According to r2SCAN, MoRu3 (Imm2) has an ε′(633 nm) of 0.90 and an imaginary part of the dielectric function at 633 nm of 47.

According to r2SCAN, Ca2Ag4InSn3 (P-4m2) has an ε′(633 nm) of -6.6 and an imaginary part of the dielectric function at 633 nm of 9.9.